Crystal; Space group; Theory; Lowest optical phonon at the zone centre (negative if imaginary) [cm⁻¹]
FePt2Ni; Pmmm; PET-OMat-S (machine-learned potential); 90.41